Mg2Al2S3Te2 in P-3m1, trigonal / rSCAN / electron effective mass 0.34 electron masses
InAlP2 in P-4m2, +2% uniaxial strain along [001] / GGA-PBEsol (remark: without LO-TO splitting) / highest zone-center phonon 408 cm⁻¹